Simulation summary

According to DFT-r2SCAN, Ba2Ag3HgGa6 (P-6m2) has a B0 of 58 GPa.
According to DFT-r2SCAN, GeSc2Te4 (I-4) has a B0 of 19 GPa.